Computed values

compound	system	method	remark	ω_harm (intensity-weighted mean) [1/cm]	harmonic freq. (deuterated, H → D) [1/cm]
a-SiO2 (4.1 OH/nm²)	band of the Si-O stretch of O bonded to C and Si (mixed with the symmetric Si-O stretch of O bonded to two Si; O-C stretch of CH3 bonded to O; 2 modes per cell) at the reacting site after the step O-H* + Si(nPr)(OMe)3 → O-Si(OMe)3* + C3H8, supercell cross-section 1.5 nm²	r²SCAN+rVV10	such values missed their lab check in r2SCAN+rVV10; one small patch, and a learned potential made the glass; the product may have lower forms	813	804